First-principles data

formula	system	method	remark	result
gallium monoarsenide (GaAs)	silicon incorporated on the arsenic sublattice complexed with silicon incorporated on the gallium sublattice (Si(As)–Si(Ga)), C3v-symmetric defect, net charge 0	r²SCAN	-	bond length Si-Si (at the defect, 64-site cell, one k-point) 2.348 Å; net spin moment 0 μB
elemental silicon (Si)	germanium on a lattice site complexed with the silicon self-interstitial (Ge(Si)–Si(i)), Cs-symmetric defect, net charge 0	r²SCAN	-	bond length Si-Si (the shortest at the defect, 64-site cell, one k-point) 2.299 Å; net spin moment 0 μB
clean C54-TiSi2(001)	surface Si atom (bonded to 2 Si and 3 Ti, and to O of the adsorbate; level with the adsorbate-free surface's top heavy atom) beside intact adsorbed acetone, adsorbate coverage of 0.64 per nm²	r2SCAN+rVV10	the thin slab distorts; the surface is metastable, as it has a lower form	bond length Si-Si 2.55 Å; shortest bond length Si-Ti 2.60 Å; longest bond length Si-Ti 2.98 Å; bond length Si-O (to the adsorbate) 1.80 Å
Si0.5Ge0.5(100)-(2×1) slab whose dimer atoms each carry one H	surface Si atom (bonded to Si and 2 Ge, and to Si of the adsorbate; 0.1 Å below the adsorbate-free surface's top heavy atom) beside the adsorbed product of the step Si-H* + SiH2Cl2 → Si-SiH2Cl* + HCl, adsorbate coverage of 0.82 per nm²	r2SCAN+rVV10	one random arrangement of the alloy; the product may have lower forms	bond length Si-Si 2.36 Å; shortest bond length Si-Ge 2.40 Å; longest bond length Si-Ge 2.45 Å; bond length Si-Si (to the adsorbate) 2.33 Å